Calculated properties

* Th(PO4)Cl in Pbcm: r2SCAN+rVV10 crystal density 4.91 g/cm3, signed distance to the hull of all other phases (positive above) 24 meV/atom, E_coh 6.30 eV per atom
* SiSBr2 in P21/c, monoclinic: HSE06 theoretical minimum vertical gap between the valence and conduction bands 5.08 eV
* LiCaYF6 in P-3: r2SCAN crystal density 4.04 g/cm3, signed distance to the hull of all other phases (positive above) 21 meV/atom, E_coh 5.55 eV per atom
* HfNi4B in P6/mmm: r2SCAN average volume per atom 11 Å3/atom
* InTaO3 in Pm-3m, cubic: HSE06 theoretical minimum vertical gap between the valence and conduction bands 0.45 eV
* Cs2Pb2S3 in R32, rhombohedral: HSE06 theoretical bandgap 1.7 eV
* Y6Co6Ni16Sn in Fm-3m, cubic: r2SCAN total magnetic moment per atom 0.5 Bohr magnetons per atom
* Cs2NaCuSe6 in C2, monoclinic: r2SCAN+rVV10 total magnetic moment per atom 0.0 Bohr magnetons per atom